| Crystal | Space group | Case | Theory | Remark | Result |
|---|---|---|---|---|---|
| LiCuCO3 | P21/c | Li-on-Cu antisite, in the growth that favours it most | r²SCAN with HSE06 band edges | - | E_form (EF at midgap) 0.43 eV |
| Mg(NO3)3 | Cc | (001) surface, ending in Mg over O and, on the other side, ending in 3 O over O | r2SCAN | - | mean E_surf 0.16 J/m^2; directionally averaged mean tensile surface stress f -0.1 N/m |
| Zn2WO4 | C2/c | Nb on W's site | HSE06 | - | (0/-) defect level above the top of the valence band 0.02 eV; (0/-) defect level below the bottom of the conduction band 1.85 eV |
| rutile ZnF2(100) | - | terminated by F over Zn | r2SCAN | - | surface formation energy 0.65 J/m^2 |
| ordered CdGe0.5Si0.5P2 | I-4 | Cd vacancy, site 2c at 0 0.5 0.25 | HSE06 | further charges may be stable | (4+/2+) defect level above the top of the valence band 0.10 eV; (4+/2+) defect level below the bottom of the conduction band 1.98 eV; (2+/-) defect level above the top of the valence band 0.39 eV; (2+/-) defect level below the bottom of the conduction band 1.70 eV; (-/2-) defect level above the top of the valence band 0.57 eV; (-/2-) defect level below the bottom of the conduction band 1.51 eV |
| NdCuGe2 | Cmcm | (131) surface, ending in Cu over Ge | r2SCAN | - | surface formation energy 0.87 J/m^2 |
| Y2Cu2O5 | Pna21 | neutral Y vacancy, site 4a at 0.21 0.22 0.33, Y-rich | r2SCAN | - | formation energy E_f 11.06 eV |
| 2H-WSe2 | P63/mmc | vacancy of W next to a vacancy of W | HSE06 | - | total magnetic moment in charge state 0 0 Bohr magnetons; total magnetic moment in charge state -2 0 Bohr magnetons |
| Ba3Ga4Si2 | C2/m | (001) surface, ending in Ga over Ba and Si | r2SCAN | - | vertical relaxation of surface gallium (negative towards the centre of the slab) -0.21 angstrom |
| Mg(VxCr1−x)2O4 (x = 0.25) | Fd-3m | random solid solution | HSE06 | - | calculated bandgap 3.11 eV |
| rhombohedral K2Sn2O3(01-15) | - | terminated by a half layer of KO over Sn | r2SCAN | - | vertical relaxation of surface oxygen (negative towards the centre of the slab) -0.20 angstrom; vertical relaxation of surface potassium (negative towards the centre of the slab) 0.05 angstrom |
| Si2BAs(001) | I-42d | terminated by a half layer of BAs over 2 Si, from the bulk band edges | HSE06 | - | electron affinity 4.62 eV |
| Mg5CoO6(111) | C2/m | terminated by Mg2O2 over MgCoO2, from the bulk band edges | HSE06 | - | electron affinity 0.60 eV |
| KCr5S8 | C2/m | (91-1) surface, ending in CrS3 (out of KCr5S8) over KCr4S5 (out of KCr5S8) and KCr5S8, from the bulk band edges | HSE06 | - | electron affinity 3.93 eV |
| CuCdF4 | I4/mcm | (112) surface, ending in F over 2 F | r2SCAN | - | Cu magnetic moment (topmost sites, within atomic spheres) 0.75 Bohr magnetons |
| orthorhombic LaInO3 | Pnma | Mg on La's site | r²SCAN with HSE06 band edges | - | ZPL (e⁻ capture at q = 0) 3.54 eV; reorganisation energy λ for electron capture by a centre of charge 0 1.21 eV; average phonon energy for electron capture in charge state 0 46 meV; lower bound on the HR factor for electron capture at charge 0 26.1; classical nonradiative multiphonon (NMP) barrier for electron capture in charge state 0 1.12 eV; vertical emission energy for radiative electron capture by the 0 state 2.33 eV |
| SiO2 | - | Al_i migration, α-quartz, +3 charge state | r2SCAN | this method missed its lab check | barrier height for migration in the [0 0 1] direction 0.18 eV |
| sapphire (Al2O3) | - | O interstitial | PBE0 | - | (+/0) defect level above the top of the valence band 1.60 eV; (0/2-) defect level above the top of the valence band 4.64 eV |
| 4H-SiC | - | B–P defect pair (B_Si–P_C) | HSE06 | B_Si–P_C(0) can rearrange into a lower defect | binding energy Eb for B_Si^{-} + P_C^{+} ⇌ (B_Si–P_C)^{0} (energy released on pairing) 1.65 eV |
| Y2Si2O7 | P21/m | interstitial O | HSE06 | - | (2+/+) defect level above the top of the valence band 0.32 eV; (2+/+) defect level below the bottom of the conduction band 6.75 eV; (+/0) defect level above the top of the valence band 0.97 eV; (+/0) defect level below the bottom of the conduction band 6.10 eV; (0/2-) defect level above the top of the valence band 2.35 eV; (0/2-) defect level below the bottom of the conduction band 4.72 eV |
| NbZnAl(110) | Imma | terminated by ZnAl over Nb and, on the other side, terminated by Nb over ZnAl | r2SCAN | - | mean E_surf 2.43 J/m^2; directionally averaged mean tensile surface stress f 2.5 N/m |
| Sr2Au3GaAl4(112) | P-4m2 | terminated by AuAl over Sr2AuGaAl2 | r2SCAN | - | workfunction 3.65 eV |
| BiSbS3(201) | Pnma | terminated by S over Bi | r²SCAN+rVV10 | - | calculated surface electronic gap 1.34 eV |
| LaRhO3 | Pnma | (100) surface, ending in 2 O over La | r2SCAN | - | vertical relaxation of surface oxygen (negative towards the centre of the slab) -0.17 angstrom |